Calculated properties

At the DFT (r2SCAN) level, B substituting for Ge in wurtzite-stannite Cu2ZnGeS4 in Pmn21 (1 in 4) shows a lattice constant a of 7.297 Å, a lattice constant b of 6.424 Å, a lattice constant c of 6.117 Å, a mean distance from the doped site to its 4 nearest neighbours of 1.962 Å and a change in volume per atom of -3.295 %. According to DFT (r2SCAN), Sc3Ag2Ga4 in C2/m has a lattice constant a of 10.09 Å, a lattice constant b of 4.421 Å, a lattice constant c of 8.234 Å, a density of 6.375 g/cm³, a mean distance to the nearest neighbour of 2.672 Å and a β of the conventional cell of 116.8 °. At the DFT (r2SCAN) level, Co3Cu4 in I4mm, #107 shows a lattice constant a of 2.489 Å, a lattice constant c of 25.45 Å, a density of 9.079 g/cm³, a mean distance to the nearest neighbour of 2.474 Å and a shortest distance between two atoms of 2.438 Å. According to DFT (r2SCAN), N_C (site 4 of 4) in GeSi3C3Sn in C2, #5 (site fraction 1/12) has a lattice constant a of 10.75 Å, a lattice constant b of 4.812 Å, a lattice constant c of 9.601 Å and a change in volume per atom of 0.924 %.